Computed values

TiPdPtAl₇ in I4mm, Heᵢ | r2SCAN (remark: in a cell of 20 atoms) | E_bind (single He interstitial) -1.38 eV | effective volume of one added helium atom 3.8 Å³